DFT results

| Crystal | Symmetry | Case | Functional | Remark | Result |
|---|---|---|---|---|---|
| orthorhombic ordered Ta<sub>0.125</sub>Nb<sub>0.875</sub>P | Cmm2 | - | PBEsol | - | density of states N(E) averaged over approximately E<sub>F</sub> ± 0.4 eV 0.238 states/eV per atom; VRH shear modulus G 117.7 GPa; Hill Young's modulus E<sub>H</sub> 296.5 GPa; Hill-averaged Poisson ratio 0.259 |
| NbRh2Al3 | P4/mmm | - | PBEsol | without LO-TO splitting | ω<sub>max</sub>(Γ) 397 cm-1 |
| monoclinic ordered Al<sub>0.125</sub>In<sub>0.25</sub>Ga<sub>0.625</sub>As<sub>0.875</sub>Sb<sub>0.125</sub> | Pm | - | MACE-MPA-0+D3(BJ) (machine-learned potential) | - | E<sub>form</sub> -0.23 eV atom⁻¹ |
| rhombohedral PtPd<sub>3</sub>Cu<sub>3</sub> | R-3 | neutral point defect Va<sub>Pd</sub>, 28-atom simulation cell | r²SCAN | - | density of states N(E) averaged over approximately E<sub>F</sub> ± 0.4 eV 0.852 states/eV per atom |
| Fe3Co4Pt | I4/mmm | neutral Co-on-Pt antisite, 32-atom cell, from the pure elements | r²SCAN | - | defect formation energy 0.23 eV |
| InBi3Te4 | I4/mmm | - | r²SCAN | - | cell parameter a 6.472 Å; c-axis lattice parameter 12.76 Å; crystallographic density D<sub>x</sub> 7.783 g/cm3; ⟨d<sub>NN</sub>⟩ 3.180 Å; minimum atomic pair distance r<sub>min</sub> 3.154 Å |
| MgAgSn | I4/mmm | (110) surface, 9.0 Å film | r²SCAN | - | ⟨d<sub>NN</sub>⟩ 2.836 Å; z<sub>max</sub> − z<sub>min</sub> of the slab's atomic positions 7.158 Å; minimum atomic pair distance r<sub>min</sub> 2.757 Å |
| rhombohedral Sc<sub>3</sub>Pd<sub>2</sub> | R-3 | - | r²SCAN | - | cell parameter a 8.229 Å; c-axis lattice parameter 15.36 Å |